First-principles data

According to PW91, TaNbV2O10 in Amm2 (+3% biaxial strain in the (001) plane, other dimensions held) (remark: doubtful) has an average electron effective mass of 1.21 mₑ.
At the PBEsol level, Pb2HfTiO6 in P4/mmm shows an average electron effective mass of 0.26 mₑ.
At the LAK level, YScTaNbO8 in P2 ([001] axis strained by -3.6%, remaining dimensions unchanged) shows an average electron effective mass of 2.21 mₑ.
At the LDA level, 3R-molybdenum diselenide shows an average electron effective mass of 0.53 mₑ. Measurements on MoSe2 (P63/mmc) find an electron mass of 0.8 m_e (monolayer).
According to PBE, ordered Ba0.5Sr0.5TiO3 in Fm-3m ([110] axis strained by +1%, remaining dimensions unchanged) has an average electron effective mass of 0.60 mₑ.
According to r²SCAN+rVV10, strontium oxide (SrO) in P4/nmm has an average electron effective mass of 0.41 mₑ. Measurements on SrO (Fm-3m) find an electron mass of 0.77 m_e (polaron, Hall mobility).
At the PBEsol level, ordered Mg0.25Cd0.125Zn0.625O in Cm shows an average electron effective mass of 0.18 mₑ.
According to PW91, pyrochlore lutetium hafnate in Fd-3m has an average electron effective mass of 0.53 mₑ.
At the PBEsol level, Mg5ZnO6 in C2/m (ε_biax = +1.2% in the (001) plane) shows an average electron effective mass of 0.32 mₑ.
At the RPBE level, Ge3Si3N8 in R-3m (+0.5% biaxial strain in the (0001) plane) shows an average electron effective mass of 0.33 mₑ.
At the PBE level, ordered GeS0.5Te0.5 in Cm (ε_biax = -2% in the (001) plane) shows an average electron effective mass of 0.31 mₑ.
At the r2SCAN level, BaSrIn2O5 in Cc (uniaxially strained by +0.5% along [100]) shows an average electron effective mass of 0.30 mₑ.
According to PBEsol, CaSnPbCl6 in P312 (ε_biax = -1.2% in the (0001) plane) has an average electron effective mass of 0.57 mₑ.
At the WC level, K2NaCl3 in I4/mmm (ε_biax = -2% in the (001) plane) shows an average electron effective mass of 0.44 mₑ.
At the PBE level, Cd5S4Se in R3m (at 4 GPa) shows an average electron effective mass of 0.11 mₑ.
At the r2SCAN level, CdHgTe2 in P3m1 shows an average electron effective mass of 0.03 mₑ.